Computed values

RPBE//r2SCAN+rVV10 predicts that the reaction Si2H6(g) + H* → SiH3* + SiH4(g) (exchange with a surface group; the molecule's Si atom gives one of its own H atoms to the leaving group, and takes the surface's) at a surface Si atom on H-covered Si(110) (1.25 nm² cell) (remark: not checked against measurements) has an E_ads before reaction (negative = bound) of 0.13 eV, a reaction energy from separated reactants to separated products of 0.09 eV, an energy of the adsorbed products relative to the separated reactants, before desorption of 0.19 eV and a ΔE_des of the gaseous product of -0.09 eV. r2SCAN+rVV10 predicts that the reaction O-H* + Hf(MeCp)2Me(OMe) → O-Hf(MeCp)Me(OMe)* + MeCpH (first ligand exchange) on SiO2(101) surface (α-cristobalite) bearing 4.9 OH/nm² as single silanols (surface cell area 1.63 nm²) (remark: not checked against measurements) has an E_ads before reaction (negative = bound) of -1.20 eV, a reaction energy from separated reactants to separated products of -0.60 eV, an energy of the separated products relative to the separated reactants, at the best site found of -0.92 eV, an energy of the adsorbed products relative to the separated reactants, before desorption of -0.81 eV and a ΔE_des of the gaseous product of 0.21 eV.